{"formula": "fluorite-type SrCl₂", "case": "strontium vacancy (V_Sr) diffusion, q=-2", "xc": "HSE06", "remark": "not checked against measurements", "migration energy for a nearest-neighbour jump of 4.95 Å [eV]": 1.56}
{"formula": "tetragonal SrRuO₃", "sg": "I4/mcm", "case": "oxygen vacancy (V_O) diffusion, path: the easiest", "xc": "r²SCAN on a learned potential's paths", "diffusion energy barrier [eV]": 1.78}
{"formula": "zinc-blende GaAs", "case": "tungsten diffusing interstitially, q=+2, unpaired electrons: 2", "xc": "r²SCAN", "remark": "The search reached its limit of time before it had tried every likely hop, so a lower path is likelier than usual; If the spin changes on the way, to 4 unpaired electrons, the barrier in r2SCAN could be as low as 1.17 eV; If the spin changes on the way, to 4 unpaired electrons, the barrier in HSE06 could be as low as 1.24 eV", "migration energy for three-dimensional diffusion [eV]": 1.38}
{"formula": "MgO", "sg": "Fm-3m", "case": "Na migration by the interstitial mechanism, rock-salt, charge +1", "xc": "r²SCAN", "migration barrier in all three dimensions [eV]": 0.34}
{"formula": "Al2O3", "case": "He migration by the interstitial mechanism, corundum, charge 0", "xc": "r²SCAN", "remark": "this method missed its lab check", "migration energy for three-dimensional diffusion [eV]": 2.35}
{"formula": "Sr3Al2As4", "sg": "C2/c", "case": "Sr migration by the vacancy mechanism, charge: 2, path: the easiest", "xc": "HSE06 on a learned potential's paths", "diffusion energy barrier [eV]": 0.90}
{"formula": "zinc-blende InP", "case": "antimony diffusing interstitially, q=+3", "xc": "HSE06", "migration barrier in all three dimensions [eV]": 0.92}
{"formula": "diamond-cubic Si", "case": "zirconium diffusing interstitially, q=0, unpaired electrons: 2", "xc": "HSE06", "remark": "At the lowest form or the saddle a carrier is only weakly bound, and spreads over much of the supercell", "migration barrier in all three dimensions [eV]": 2.42}
{"formula": "YF3", "case": "H migration by the interstitial mechanism, orthorhombic, charge +1", "xc": "RPA+ on r²SCAN's orbitals", "remark": "this method missed its lab check", "migration energy within the (0 1 0) plane [eV]": 0.38}
{"formula": "ZnSe", "case": "Br migration by the interstitial mechanism, zinc-blende, charge -1", "xc": "r²SCAN", "remark": "this method missed its lab check", "migration energy for three-dimensional diffusion [eV]": 0.32}
{"formula": "bulk 2H-MoS₂", "case": "magnesium diffusing interstitially, q=+2", "xc": "r²SCAN", "migration barrier within the (0 0 1) plane [eV]": 1.08}
{"formula": "zinc-blende ZnTe", "case": "zirconium diffusing interstitially, q=+1, unpaired electrons: 3", "xc": "r²SCAN", "remark": "The search reached its limit of time before it had tried every likely hop, so a lower path is likelier than usual; If the spin changes on the way, to 1 unpaired electrons, the barrier in r2SCAN could be as low as 1.38 eV; this method missed its lab check", "migration energy for three-dimensional diffusion [eV]": 2.01}
{"formula": "AlN", "sg": "P63mc", "case": "V migration by the interstitial mechanism, wurtzite, charge +2, unpaired electrons: 3", "xc": "r²SCAN", "remark": "r2SCAN's barrier changed by +0.47 eV from the smaller supercell to the larger, so it may not be converged in the cell's size", "migration barrier within the (0 0 1) plane [eV]": 2.60, "upper bound on the 3D migration barrier [eV]": 2.89}
{"formula": "zinc-blende BN", "case": "lithium diffusing interstitially, q=+1", "xc": "r²SCAN", "migration barrier in all three dimensions [eV]": 1.78}
{"formula": "β-Ga₂O₃", "case": "palladium diffusing interstitially, q=+2", "xc": "HSE06", "E_mig along [0 1 0] [eV]": 1.14}
{"formula": "SiC", "case": "Zn migration by the interstitial mechanism, 3C, charge +2", "xc": "HSE06", "remark": "this method missed its lab check", "migration energy for three-dimensional diffusion [eV]": 1.91}
{"formula": "wurtzite ZnO", "case": "antimony diffusing interstitially, q=+3", "xc": "HSE06", "remark": "In r2SCAN a form with the displaced host atom further from the guest, or the host further rearranged, lies up to 0.3 eV below the lowest compact form; this method missed its lab check", "migration energy within the (0 0 1) plane [eV]": 0.99}
{"formula": "orthorhombic BaDyCuTe₃", "sg": "Cmcm", "case": "copper diffusing interstitially, ion charge: 1, path: the easiest", "xc": "r²SCAN+rVV10 on a learned potential's paths", "diffusion energy barrier [eV]": 0.77}
{"formula": "hexagonal La₂O₃", "case": "diffusion of lanthanum-site aluminum via lanthanum vacancies, q=-3", "xc": "HSE06", "remark": "The lowest form's or the saddle's largest moves, in the smaller cell and then in HSE06, add up to over 0.8 Å, so HSE06's value is less sure; In earlier runs, with structures that HSE06 relaxed itself, its barrier was 1.51 eV, so r2SCAN's may not suit this or the later methods; this method missed its lab check", "migration energy within the (0 0 1) plane [eV]": 1.30}
{"formula": "Si2N2O", "sg": "Cmc21", "case": "Sn migration by the interstitial mechanism, orthorhombic, charge 0", "xc": "r²SCAN", "E_mig along [0 0 1] [eV]": 0.99}
{"formula": "fcc Ni", "case": "boron diffusing interstitially", "xc": "r²SCAN", "migration barrier in all three dimensions [eV]": 1.47}
{"formula": "rhombohedral LaAlO₃", "case": "copper diffusing interstitially, q=+1", "xc": "r²SCAN", "remark": "this method missed its lab check", "migration energy for three-dimensional diffusion [eV]": 1.08}
{"formula": "ordered zinc-blende Si₀.₅Ge₀.₅", "case": "vanadium diffusing interstitially, q=0, unpaired electrons: 1", "xc": "RPA+ on r²SCAN's orbitals", "remark": "If the spin changes on the way, to 5 unpaired electrons, the barrier in r2SCAN could be as low as 0.89 eV; If the spin changes on the way, to 5 unpaired electrons, the barrier in HSE06 could be as low as 0.68 eV; If the spin changes on the way, to 3 unpaired electrons, the barrier in r2SCAN could be as low as 1.07 eV; If the spin changes on the way, to 3 unpaired electrons, the barrier in HSE06 could be as low as 0.86 eV", "migration energy for three-dimensional diffusion [eV]": 1.57}
{"formula": "rutile GeO₂", "case": "fluorine diffusing interstitially, q=+1", "xc": "RPA+ on r²SCAN's orbitals", "remark": "this method missed its lab check", "migration energy Em parallel to [1 1̄ 0] [eV]": 1.73}